First-principles data

According to B3LYP-D4/C-PCM with 12 explicit outer waters, aqueous [WO2(C2HO4)2(C2H2O4)(H2O)] (octahedral, singlet, ligand bound by 3 carboxyl O, protonated at carboxyl O ×4; ligand, in any protonation state: oxalate) has a mean tungsten–carboxyl oxygen bond length of 2.113 Å, a mean bond length ⟨W–O<sub>oxo</sub>⟩ of 1.723 Å, a mean W–O(H2O) bond length of 2.147 Å, a number of hydrogen bonds donated to outer-sphere water molecules of 4 and a n<sub>HB</sub> accepted from outer-shell waters of 4.